Calculated properties

Formula; Space group; System; Functional; Remark; Result
w-AlN; -; Al-site C, total magnetic moment 0 μB for q = +1 and 1 μB for q = 0; HSE; "from an extrapolated curve; such values missed their lab check"; Franck–Condon shift dFC in charge state 0, from the geometry of charge state +1 2.49 eV
α-Al2O3; R-3c; Al-site Ge, total magnetic moment 0 μB for q = +1 and 1 μB for q = 0; DD-r²SCAN; "one charge is never the lowest (negative U); such values missed their lab check"; "Franck–Condon shift dFC in charge state +1, from the geometry of charge state 0 2.26 eV; dimensionless Huang–Rhys coupling constant S for the defect relaxing in charge state +1 from its charge 0 geometry 31; effective mode energy in charge state +1, one-dimensional +1/0 configuration coordinate 69 meV; Franck–Condon shift dFC in charge state 0, from the geometry of charge state +1 2.24 eV; dimensionless Huang–Rhys coupling constant S for the defect relaxing in charge state 0 from its charge +1 geometry 32; effective mode energy in charge state 0, one-dimensional +1/0 configuration coordinate 64 meV"
wurtzite GaN; P63mc; B on Ga's site next to a vacancy of N, net spin 0 μB at charge +3 and 1 μB at charge +2; DD-r²SCAN; "one charge is never the lowest (negative U); such values missed their lab check"; "Franck–Condon shift dFC in charge state +3, from the geometry of charge state +2 1.00 eV; dimensionless Huang–Rhys coupling constant S for the defect relaxing in charge state +3 from its charge +2 geometry 44; effective mode energy in charge state +3, one-dimensional +3/+2 configuration coordinate 20 meV; Franck–Condon shift dFC in charge state +2, from the geometry of charge state +3 1.06 eV; dimensionless Huang–Rhys coupling constant S for the defect relaxing in charge state +2 from its charge +3 geometry 43; effective mode energy in charge state +2, one-dimensional +3/+2 configuration coordinate 22 meV"
monoclinic ZrO2; P2_1/c; Zr-site Sr, spin magnetic moments of 0 and 1 μB in charge states 0 and -1, respectively, metastable in charge state -1; r²SCAN; "one charge is never the lowest (negative U); from an extrapolated curve; such values missed their lab check"; "Franck–Condon shift dFC in charge state 0, from the geometry of charge state -1 2.38 eV; Franck–Condon shift dFC in charge state -1, from the geometry of charge state 0 3.97 eV"
MgO; Fm-3m; N on O's site, net spin 1 μB at charge +2 and 2 μB at charge +1; DD-r²SCAN; "one charge is never the lowest (negative U); from an extrapolated curve; such values missed their lab check"; Franck–Condon shift dFC in charge state +2, from the geometry of charge state +1 1.97 eV
β-Si3N4; -; vacancy-Ti pair (V(N)–Ti(Si)), N site, CN = 3 (Si), d_avg = 1.73 Å, M = 0 μB (q = +3), 1 μB (q = +2), metastable at q = +2; DD-r²SCAN; "it has rearranged away from the named sites; one charge is never the lowest (negative U); such values missed their lab check"; "Franck–Condon shift dFC in charge state +3, from the geometry of charge state +2 0.74 eV; dimensionless Huang–Rhys coupling constant S for the defect relaxing in charge state +3 from its charge +2 geometry 12; effective mode energy in charge state +3, one-dimensional +3/+2 configuration coordinate 52 meV; Franck–Condon shift dFC in charge state +2, from the geometry of charge state +3 0.73 eV; dimensionless Huang–Rhys coupling constant S for the defect relaxing in charge state +2 from its charge +3 geometry 12; effective mode energy in charge state +2, one-dimensional +3/+2 configuration coordinate 51 meV"
4H-SiC; -; H-Al pair (H(i)–Al(Si)), quasi-cubic Si site, spin moment 1 μB in charge state -1 and 0 μB in charge state -2; DD-r²SCAN; "one charge is never the lowest (negative U); the pair isn't bound at some charges; such values missed their lab check"; "Franck–Condon shift dFC in charge state -1, from the geometry of charge state -2 0.68 eV; dimensionless Huang–Rhys coupling constant S for the defect relaxing in charge state -1 from its charge -2 geometry 10; effective mode energy in charge state -1, one-dimensional -1/-2 configuration coordinate 64 meV; Franck–Condon shift dFC in charge state -2, from the geometry of charge state -1 0.84 eV; dimensionless Huang–Rhys coupling constant S for the defect relaxing in charge state -2 from its charge -1 geometry 11; effective mode energy in charge state -2, one-dimensional -1/-2 configuration coordinate 75 meV"
HfZrO4; Pc; vacancy of O next to interstitial H, on the O site with 2 Hf + 1 Zr neighbours at a mean 2.11 Å, net spin 1 μB at charge +2 and 0 μB at charge +1, in a metastable form at charge +1; HSE; "one charge is never the lowest (negative U); the pair isn't bound at some charges; such values missed their lab check"; "Franck–Condon shift dFC in charge state +2, from the geometry of charge state +1 0.96 eV; dimensionless Huang–Rhys coupling constant S for the defect relaxing in charge state +2 from its charge +1 geometry 30; effective mode energy in charge state +2, one-dimensional +2/+1 configuration coordinate 26 meV; Franck–Condon shift dFC in charge state +1, from the geometry of charge state +2 0.87 eV; dimensionless Huang–Rhys coupling constant S for the defect relaxing in charge state +1 from its charge +2 geometry 27; effective mode energy in charge state +1, one-dimensional +2/+1 configuration coordinate 25 meV"